DFT results

CsYSe2 [R-3m], (10-14) surface by r²SCAN+rVV10 → ionisation energy 4.53 eV
Bi2TiO5 [Cmc21], (310) surface by r²SCAN → ionisation energy 7.01 eV